First-principles data

compound & theory & Al-Cl distance in the transition state (breaking bond) [Å] & magnitude of the transition state's imaginary frequency (rigid slab) [cm-1] & net Bader charge on the adsorbate in the transition state [e] & zero-point correction to the forward barrier [eV] \\
\hline
AlCl3* → AlCl2* + Cl* on the Al-terminated Ni2Al3(10-11) surface & rev-vdW-DF2 & 3.31 & 66 & -1.57 & -0.02 \\